## trigonal Al3Cu2 [P-3m1, #164]
optB88-vdW//rev-vdW-DF2 results
ΔEf: -0.18 eV atom⁻¹